Compound; Symmetry; Case; Method; Remark; Result
Ge4Se3S; P-1, no. 2; interstitial C atom (C_i), ordered phase of the alloy; r²SCAN+rVV10; "the spin is unsure; a lower state may be missing"; on-site magnetic moment of C in the -1 charge state, integrated over the PAW sphere 0.09 μB
GaAl7N8; Cm, no. 8; C substituting for N (CN), ordered alloy, substitution at a 2a site surrounded by 3 aluminum and 1 gallium atoms, on average 1.91 Å away; r2SCAN; "the spin is unsure; this charge state isn't settled"; "on-site magnetic moment of C in the +2 charge state, integrated over the PAW sphere 0.86 μB; on-site magnetic moment of C in the +1 charge state, integrated over the PAW sphere 0.60 μB"
Dy2O3 (dysprosium oxide); Ia-3, no. 206; interstitial C atom (C_i); r2SCAN; "the spin is unsure; a lower state may be missing; this charge state isn't settled; 4f moments left out"; "on-site magnetic moment of C in the +1 charge state, integrated over the PAW sphere 0.34 μB; on-site magnetic moment of C in the 0 charge state, integrated over the PAW sphere 0.61 μB; on-site magnetic moment of C in the -1 charge state, integrated over the PAW sphere 0.30 μB"